Simulation summary

We ran PET-MAD-S 1.6+D3(BJ) (machine-learned potential) on InAlGa2TeSe3 (space group Cm, no. 8) (+0.8% (100) biaxial strain) and found that its E_strain is 0.983 meV per atom and its average in-plane stress (tensile positive) is 0.723 GPa. When K2AgSbO4 (space group I-4, no. 82) (+2% (001) biaxial strain) is calculated with vdW-DF3-opt2, the E_strain is 3.350 meV per atom and the average in-plane stress (tensile positive) is 1.631 GPa. We ran LDA on Li2SnO3 (space group Cmmm) (+1.2% uniaxial strain along [100]) and found that its E_strain is 1.157 meV per atom and its tension-positive uniaxial stress is 2.937 GPa. We ran PBEsol on barium zinc oxide (space group P3121, no. 152) (under uniaxial strain of -1.2% in the [0001] direction) and found that its E_strain is 0.638 meV per atom and its tension-positive uniaxial stress is -1.038 GPa. When ordered AlAs0.5Sb0.5 (space group P-4m2, no. 115) (under uniaxial strain of -1.5% in the [110] direction) is calculated with PBEsol+D3(BJ), the E_strain is 1.100 meV per atom and the tension-positive uniaxial stress is -0.883 GPa. When AlBiO3 (space group C2/m, no. 12) (-1% (001) biaxial strain) is calculated with PBEsol, the E_strain is 1.227 meV per atom and the average in-plane stress (tensile positive) is -1.600 GPa. When lead diselenide (space group I4/mcm, no. 140) (+1.5% (001) biaxial strain) is calculated with PET-MAD-S 1.6 (machine-learned potential), the E_strain is 3.155 meV per atom and the average in-plane stress (tensile positive) is 1.226 GPa. We ran PBEsol on Ge2Si (space group Imm2, no. 44) (under uniaxial strain of -1.5% in the [001] direction) and found that its E_strain is 1.570 meV per atom and its tension-positive uniaxial stress is -1.523 GPa.